Simulation summary

* huanzalaite (MgO4W), Na-on-Mg substitution, 1/4 substitution: DFT-HSE06 (remark: doubtful: it includes the strain energy of another functional's geometry) substitution energy E_sub 4.84 eV
* stannite Cu2ZnGeS4 (space group I-42m), Sc substituting for Cu, 1 in 8: DFT-r2SCAN length of lattice vector a 5.347 Å, c 10.81 Å, mean distance between the dopant and its 4 nearest neighbours 2.454 Å, relative variation of the volume per atom 4.367 %
* GeLa4Mg3(110) surface (space group P4/mmm, No. 123), 5.6 Å thick layer: DFT-PBEsol surface energy 0.86 J/m^2
* ScTiNi (space group P-62m), (10-10) surface, 14.5 Å film: DFT (LDA) (remark: doubtful: it includes the strain energy of another functional's geometry) surface energy 2.30 J/m^2
* FeGaSc4 (space group C2/c, No. 15): DFT-HSE06 density of states within about 0.4 eV of the Fermi energy 0.662 states/eV per atom
* NbSe2Sn2Te4 (space group C2/m, No. 12): HSE06+D3(BJ) density of states within about 0.4 eV of the Fermi energy 0.284 states/eV per atom
* Bi2MnTe4 (space group P-1, No. 2), neutral missing Bi atom (7-fold site), 28-atom supercell, referenced to the pure elements: DFT-r2SCAN (remark: not the ground state) formation energy E_f 1.73 eV
* MoSe8VW2 (space group Pmm2, No. 25): v2-sregTM (remark: doubtful: a missing or small moment may come from starting with too little spin, or none) density of states within about 0.4 eV of the Fermi energy 0.350 states/eV per atom
* Zr2VS4Te2 (space group Cm), sheet, 2 layers: GAM density of states within about 0.2 eV of the Fermi energy 0.564 states/eV per atom, spin polarisation of the electronic states near the Fermi level 78.50 %, highest spin magnetic moment among all atomic sites 1.700 μ_B
* IrRhAl2 (space group Fm-3m), (110) surface, 6.3 Å film: DFT-r2SCAN (remark: doubtful) density of states within about 0.2 eV of the Fermi energy 0.443 states/eV per atom
* AuZn4Ga (space group P4/mmm): DFT-PBEsol cell volume per atom 15.2 Å³ per atom
* In2PSb (space group P2_1/m, No. 11): DFT-r2SCAN E_f 0.07 eV per atom
* AlAs2Ga8InP8 (space group C2, No. 5): DFT-r2SCAN cell volume per atom 21.2 Å³ per atom
* Fe2Si3Zr3 (space group Cmcm, No. 63): DFT-HSE06 density of states within about 0.4 eV of the Fermi energy 0.518 states/eV per atom
* Br2Cl4Cs2Hf(110) surface (space group C2/m, No. 12), 12.7 Å thick layer: DFT-PBEsol VBM depth below vacuum 5.99 eV
* KHI2 (space group I4/mcm): r2SCAN-L cell volume per atom 34.2 Å³ per atom
* Au2BrCs3(110) surface (space group P4/mmm, No. 123), 11.9 Å thick layer: DFT-PBEsol surface energy 0.16 J/m^2
* As3Sc8SeTe3 (space group R-3m, No. 166), neutral Te self-interstitial, cell size N_atoms = 30: DFT (LDA) density of states within about 0.4 eV of the Fermi energy 0.523 states/eV per atom
* N4Nb2TiZr (space group P3m1, No. 156), neutral missing Ti atom, 32-atom supercell, referenced to the pure elements: PET-OMat-S (machine-learned potential) formation energy E_f 3.52 eV
* Au4PtSc5(101) surface (space group P4/mmm, No. 123), 13.2 Å thick layer: DFT-r2SCAN mean distance to the closest neighbouring atom 2.787 Å, slab thickness between the outermost nuclei 12.44 Å, minimum nearest-neighbour distance 2.629 Å
* CeGe2InLa (space group Cmmm, No. 65): DFT-HSE06 magnetization M 0.20 Bohr magnetons per atom
* HfTi7C2N2 (space group Pmm2), Si substituting for C (site 2 of 2), 1 in 8: DFT-HSE06 density of states within about 0.4 eV of the Fermi energy 0.389 states/eV per atom
* Cu2S3Si, (010) surface slab, with a thickness of about 11 Å, orientation given in the ordered crystal's own axes: HSEsol VBM depth below vacuum 5.37 eV
* Cu4Y(001) surface (space group I4/mmm, No. 139), 6.7 Å thick layer: DFT (LDA) workfunction 3.84 eV
* Al2GaIn3P6 (space group Pm, No. 6), neutral P antisite on the Al site (site 1 of 2), 24-atom supercell, referenced to the pure elements: DFT-PBEsol formation energy E_f 2.83 eV
* O4SrTe, (100) surface slab, with a thickness of about 8 Å: DFT-HSE06 theoretical E_g (direct) 2.991 eV
* Al8As2BiP5 (space group Pm, No. 6): DFT-HSE06 cell volume per atom 22.3 Å³ per atom
* AlV5(100) surface (space group Cmmm, No. 65), 8.6 Å thick layer: BEEF-vdW (remark: doubtful: it includes the strain energy of another functional's geometry) surface energy 2.51 J/m^2
* AgCu5(110) surface (space group Amm2, No. 38), 6.7 Å thick layer: EAM (force field) surface energy 1.27 J/m^2
* AlP3Si(001) surface (space group Pnma, No. 62), 12.1 Å thick layer: SOGGA surface energy 0.86 J/m^2
* KInBr3 (space group P-3), Ga substituting for In (site 2 of 2), 1 in 8: DFT (LDA) (remark: doubtful: it includes the strain energy of another functional's geometry) substitution energy E_sub 0.06 eV
* Ti2RhPtCu2Al2 (space group P-4m2), neutral Pt vacancy, 32-atom cell: DFT-r2SCAN density of states within about 0.4 eV of the Fermi energy 0.590 states/eV per atom